Computed values

| Formula | Space group | System | Functional | Remark | E_surf [J/m²] |
|---|---|---|---|---|---|
| CaTi2N3 (010) surface | Immm | 10.3 Å film | r2SCAN | - | 1.28 |
| Ta2Mo (100) surface | C2/m | 12.0 Å film | r2SCAN+SOC | doubtful: it includes the strain energy of another functional's geometry | 3.21 |
| HoTiGe | P4/nmm | (001) surface, 7.6 Å film | PET-OMat-S (machine-learned potential) | - | 0.55 |
| ZrNbRu2 (110) surface | Fm-3m | 6.7 Å film | r2SCAN | - | 2.08 |
| Hf2NiC (001) surface | Cmcm | 5.1 Å film | HSE06 | doubtful: it includes the strain energy of another functional's geometry | 2.81 |
| Sc3Pd7 (100) surface | C2/m | 21.1 Å film | HSE06 | doubtful: it includes the strain energy of another functional's geometry | 1.47 |
| HgZn2Te3 (010) surface | Cc | 6.6 Å film | HSEsol | doubtful: it includes the strain energy of another functional's geometry | 0.28 |
| Ta6V7 (10-11) surface | R-3m | 12.8 Å film | HSEsol | doubtful: it includes the strain energy of another functional's geometry | 3.14 |
| Ti3CuZn2 (110) surface | P4/mmm | 3.9 Å film | PET-OMat-S (machine-learned potential) | - | 1.61 |
| SrYAgSTe2 (010) surface | Cmcm | 21.4 Å film | PET-MAD-S 1.6 (machine-learned potential) | - | 0.60 |
| SrMg2Y | P4/mmm | (110) surface, 11.1 Å film | r2SCAN | - | 0.72 |
| CsBaIrH6 (110) surface | F-43m | 5.8 Å film | vdW-DF | - | 0.29 |
| ordered Rb0.5K2.5As (11-20) surface | P3m1 | 11.5 Å film | LDA | doubtful: it includes the strain energy of another functional's geometry | 0.29 |
| LaYSeS (11-20) surface | R3m | 16.1 Å film | PBEsol | - | 1.10 |
| Mg2Y2Cu (100) surface | Ibam | 12.7 Å film | BEEF-vdW | doubtful: it includes the strain energy of another functional's geometry | 1.18 |
| InSnBr3 | R3c | (11-20) surface, 11.9 Å film | PET-OMAD-S (machine-learned potential) | doubtful: the cells may differ in a second way, such as a distortion that only some of them made, so their differences needn't come from the stated change | 0.11 |